DFT results

Formula, Symmetry, Method, Heat of formation [eV per atom]
ZrTe2Cl2, "C2/m, monoclinic", rev-vdW-DF2, -1.24
BaSrHfPtO6, Cm, MS0, -2.65